| formula | system | method | remark | result |
|---|---|---|---|---|
| N vacancy plus O close to the interface between Al2O3 and the (0001) face of Al0.25Ga0.75N | 1.5 Å into the Al0.25Ga0.75N from interface 1, the Ga face, (0001), of Al0.25Ga0.75N against Al2O3 | HISS | one site in one model; the same calculation in HSE06 missed its lab check | transition level above valence band of Al0.25Ga0.75N (+1/-1) 4.38 eV |
| an Al vacancy near the interface of SiO2 on the polar faces of Al0.25Ga0.75N | 0.6 Å into the Al0.25Ga0.75N from interface 1, the metal face, (0001), of Al0.25Ga0.75N against SiO2, at a site bonded to 3 N + 1 O | HISS | one site in one model; includes a wider rearrangement of the stack; the same calculation in HSE06 missed its lab check | transition level above valence band of Al0.25Ga0.75N (+2/-1) 1.99 eV |
| N vacancy near the interface of Si3N4 on the polar faces of Al0.25Ga0.75N | 3.9 Å into the Al0.25Ga0.75N from interface 1, the metal face, (0001), of Al0.25Ga0.75N against Si3N4, at a site bonded to 4 Ga | TASK | one site in one model; a metastable level in HSE06; the same calculation in HSE06 missed its lab check | transition level above valence band of Al0.25Ga0.75N (+3/+2) 0.19 eV; transition level above valence band of Al0.25Ga0.75N (+2/+1) 0.02 eV |